DFT results

According to r²SCAN on HSE06 geometries, In on Si's site next to interstitial O in diamond cubic Si (space group Fd-3m) (charge 0, spin 1/2, about Cs symmetry, nucleus: Si with 4 Si at 2.35 to 2.37 Å, 3.73 Å from the atom with the most spin, mean of 2 alike) has a net unpaired spin inside the atomic Voronoi polyhedron of 0.033 electrons.